Simulation summary

PBEsol predicts that CuInAl3GaS8 (space group R3m) has a softest optical mode frequency at q = 0 (negative if unstable) of 93.83 1/cm.
r2SCAN gives PdV<sub>5</sub> (space group Cmmm) (-1.5% uniaxial deformation along [001]) a softest optical mode frequency at q = 0 (negative if unstable) of 141.1 1/cm.
HISS predicts that MgLa2SnO6 (space group R-3) (+2.4% uniaxial strain along [0001]) has a softest optical mode frequency at q = 0 (negative if unstable) of -62.41 1/cm.
PBEsol gives CoRh<sub>2</sub>Mo<sub>3</sub> (space group P-6m2) (under 4 GPa pressure) a softest optical mode frequency at q = 0 (negative if unstable) of 76.05 1/cm.
PET-OMat-S (machine-learned potential) predicts that AlCoGe (space group P4/nmm) has a softest optical mode frequency at q = 0 (negative if unstable) of 134.2 1/cm.
HSE06 gives Au2Al (space group C2/m) (remark: doubtful: it relaxed to a cell whose proportions differ from the given one's by over 8%) a softest optical mode frequency at q = 0 (negative if unstable) of 53.00 1/cm.
r2SCAN predicts that HgCu<sub>2</sub>Zr (space group Fm-3m) has a softest optical mode frequency at q = 0 (negative if unstable) of 128.3 1/cm.
PET-MAD-S 1.6 (machine-learned potential) gives CuMoNbTi (space group F-43m) (under biaxial strain of +0.5% in the (001) plane) a softest optical mode frequency at q = 0 (negative if unstable) of 167.9 1/cm.
r2SCAN gives MgCd<sub>2</sub>S<sub>2</sub>Te (space group Imm2) a softest optical mode frequency at q = 0 (negative if unstable) of 52.69 1/cm.
PBEsol gives MoP<sub>2</sub> (space group Cmc2<sub>1</sub>) (-1.5% [100] uniaxial strain, lateral dimensions fixed) a softest optical mode frequency at q = 0 (negative if unstable) of 218.3 1/cm.
PBEsol predicts that Nb<sub>2</sub>Ba<sub>2</sub>O<sub>7</sub> (space group C2/m) (+3% [010] uniaxial strain, lateral dimensions fixed) has a softest optical mode frequency at q = 0 (negative if unstable) of 59.95 1/cm, a ⟨ε<sub>∞</sub>⟩ of 3.289 and a long-wavelength index of refraction (isotropic average) of 1.814.
PBEsol gives GaAgPtPd (space group I4/mmm) (under biaxial strain of -2% in the (001) plane) a softest optical mode frequency at q = 0 (negative if unstable) of 81.19 1/cm.
rVV10 gives GaSnAgF<sub>6</sub> (space group P3) a softest optical mode frequency at q = 0 (negative if unstable) of 61.95 1/cm.
PBEsol gives Ga<sub>8</sub>PAs<sub>6</sub>Sb (space group R3m) a softest optical mode frequency at q = 0 (negative if unstable) of 29.30 1/cm, a mean phonon thermal conductivity κ<sub>ph</sub> at a temperature of 300 K of 18.67 W/mK, an in-plane (⊥ c) lattice thermal conductivity at 300 K of 21.14 W/mK, a lattice thermal conductivity in the c direction at 300 K of 13.73 W/mK and an orientation-averaged phonon thermal conductivity at 300 K for isotopically pure material of 19.00 W/mK.
PBEsol gives spinel Mg<sub>2</sub>GeO<sub>4</sub> (+2.4% uniaxial deformation along [001]) a softest optical mode frequency at q = 0 (negative if unstable) of 194.7 1/cm, a mean phonon thermal conductivity κ<sub>ph</sub> at a temperature of 300 K of 26.91 W/mK, an in-plane (⊥ c) lattice thermal conductivity at 300 K of 27.74 W/mK, a lattice thermal conductivity in the c direction at 300 K of 25.24 W/mK and an orientation-averaged phonon thermal conductivity at 300 K for isotopically pure material of 27.87 W/mK.
PBEsol gives Al<sub>3</sub>InN<sub>3</sub>P (space group Amm2) a softest optical mode frequency at q = 0 (negative if unstable) of 61.26 1/cm.
PBEsol predicts that Zn<sub>3</sub>CdS<sub>2</sub>Se<sub>2</sub> (space group Amm2) has a softest optical mode frequency at q = 0 (negative if unstable) of 40.64 1/cm.
r2SCAN predicts that Ti<sub>3</sub>Si<sub>4</sub>C<sub>7</sub> (space group R3m) (under biaxial strain of +2% in the (10-10) plane) has a softest optical mode frequency at q = 0 (negative if unstable) of 50.83 1/cm, a ⟨ε<sub>∞</sub>⟩ of 11.17 and a long-wavelength index of refraction (isotropic average) of 3.343.
PET-OMat-S (machine-learned potential) predicts that In<sub>3</sub>NiAg (space group P3m1) has a softest optical mode frequency at q = 0 (negative if unstable) of 67.93 1/cm.
PBEsol predicts that Sn<sub>4</sub>NiCo (space group P4/mmm) has a softest optical mode frequency at q = 0 (negative if unstable) of 73.30 1/cm, a ρ<sub>ab</sub> (phonon-limited, 300 K) of 10.02 μΩ cm, a phonon-limited electrical resistivity ρ<sub>c</sub> at 300 K of 12.36 μΩ cm, a λ<sub>ep</sub> of 0.211 and an electron mean free path at 300 K of 15.63 nm.
r2SCAN predicts that RuLu<sub>2</sub>LiO<sub>6</sub> (space group P2<sub>1</sub>/c) (-0.8% uniaxial deformation along [010]) has a softest optical mode frequency at q = 0 (negative if unstable) of 59.34 1/cm.
PBEsol predicts that FeV (space group Pm-3m) (-3% biaxial strain in the (001) plane, other dimensions held) has a softest optical mode frequency at q = 0 (negative if unstable) of 236.0 1/cm.
PET-OMAD-S (machine-learned potential) predicts that In<sub>2</sub>Te<sub>5</sub> (space group I4/m) (under biaxial strain of -3% in the (001) plane) has a softest optical mode frequency at q = 0 (negative if unstable) of 35.52 1/cm.
PBEsol predicts that orthorhombic ZnGeN<sub>2</sub> (+2.25% (001) biaxial strain, out-of-plane dimension fixed) has a softest optical mode frequency at q = 0 (negative if unstable) of 125.9 1/cm, a ⟨ε<sub>∞</sub>⟩ of 6.288 and a long-wavelength index of refraction (isotropic average) of 2.508. In experiments on ZnGeN2 (Pna21), the refractive index is 2.46 (film, at 632.8 nm, along c, ellipsometry).
r2SCAN gives Cd<sub>5</sub>SeTe<sub>4</sub> (space group R3m) (under biaxial strain of -3% in the (0001) plane) a softest optical mode frequency at q = 0 (negative if unstable) of 19.92 1/cm.
HSE06 gives AlPdCaSi<sub>2</sub> (space group I-4m2) a softest optical mode frequency at q = 0 (negative if unstable) of 91.76 1/cm.
MACE-MPA-0 (machine-learned potential) predicts that TlAuBa<sub>2</sub>O<sub>4</sub> (space group P4/mmm) has a softest optical mode frequency at q = 0 (negative if unstable) of -63.85 1/cm.
PBEsol predicts that GaAl<sub>4</sub>NAs<sub>4</sub> (space group I-4) has a softest optical mode frequency at q = 0 (negative if unstable) of 105.2 1/cm.
PBEsol predicts that CuSrBaAs<sub>2</sub> (space group Cmc2<sub>1</sub>) (+1.5% shear deformation between [001] and [010]) has a softest optical mode frequency at q = 0 (negative if unstable) of 52.58 1/cm.
r2SCAN gives HfSnSiGeO<sub>7</sub> (space group P1) a softest optical mode frequency at q = 0 (negative if unstable) of 67.26 1/cm, a ⟨ε<sub>∞</sub>⟩ of 3.961 and a long-wavelength index of refraction (isotropic average) of 1.990.
PET-OMAD-S (machine-learned potential) gives CdPtY<sub>2</sub> (space group Fm-3m) a softest optical mode frequency at q = 0 (negative if unstable) of 47.74 1/cm.
r2SCAN predicts that AuTa (space group Cmcm) has a softest optical mode frequency at q = 0 (negative if unstable) of 55.85 1/cm.